With PBE, we obtain for Al substituting for Sn in Heusler TiFe2Sn (Fm-3m) (25% Al) a density of states within about 0.4 eV of the Fermi level of 0.454 states/eV per atom.
Calculations on S incorporated on the Se sublattice (S_Se) (next to 3 Mo) in TaMoSe4 (P-6m2, No. 187) (1 in every 16 substituted) with MACE-MPA-0 (machine-learned potential) (remark: doubtful: it includes the strain energy of another functional's geometry) yield a substitution energy of -0.2 eV.
Calculations on AuAg6 (R-3, No. 148) with PBEsol yield a density of states within about 0.2 eV of the Fermi level of 0.256 states/eV per atom.
With r2SCAN, we obtain for ordered SnS0.5Te0.5 (Cm, No. 8) (remark: doubtful: it includes the strain energy of another functional's geometry) an energy of formation of -0.3 eV/atom.